Computed values

Calculations on a-Zn0.35Si0.33B0.32O1.49 with r2SCAN meta-GGA (remark: a learned potential made the glass) yield a static dielectric constant of 6.08. Calculations on a-Hf0.5Sr0.5O1.5 with r2SCAN meta-GGA (remark: a learned potential made the glass) yield a static dielectric constant of 14.8. Calculations on amorphous silicon aluminum magnesium boron oxynitride (Si0.33Al0.28Mg0.23B0.16O0.665N0.59) with r2SCAN meta-GGA (remark: a learned potential made the glass) yield a static dielectric constant of 8.09. Calculations on amorphous Zr57Ti37Ta6 oxide with r2SCAN meta-GGA (remark: a learned potential made the glass) yield a static dielectric constant of 24.7. Calculations on amorphous silicon zirconium oxynitride (Si0.91Zr0.09O0.8N0.8) with r2SCAN meta-GGA (remark: a learned potential made the glass) yield a static dielectric constant of 7.06. With r2SCAN meta-GGA, we obtain for a-Zr0.82Ti0.18Ox (remark: a learned potential made the glass) a static dielectric constant of 23.7. With r2SCAN meta-GGA, we obtain for amorphous silicon barium oxynitride (Si0.79Ba0.21O0.632N0.772) (remark: a learned potential made the glass) a static dielectric constant of 9.55. With r2SCAN meta-GGA, we obtain for a-Si0.71Sr0.19La0.1O1.76 (remark: a learned potential made the glass) a static dielectric constant of 7.96. With r2SCAN meta-GGA, we obtain for amorphous Si54H46 at 1.951 g/cm³ (remark: a learned potential made the glass) a static dielectric constant of 9.66. Calculations on amorphous zirconium aluminum oxynitride (Zr0.67Al0.33O0.752N0.722) with r2SCAN meta-GGA (remark: a learned potential made the glass) yield a static dielectric constant of 23.0. With r2SCAN meta-GGA, we obtain for a-Sn0.59Zn0.25In0.09Ga0.07O1.67 (remark: a learned potential made the glass) a static dielectric constant of 15.2. With r2SCAN meta-GGA, we obtain for a-Hf0.67Si0.27Ti0.06Ox (remark: a learned potential made the glass) a static dielectric constant of 13.7.